DFT results

Au2SiTe4 (I-42m), (101) face, d_slab = 10.4 Å
functional: r²SCAN+SOC
DOS near EF (about ±0.2 eV): 0.622 states/eV per atom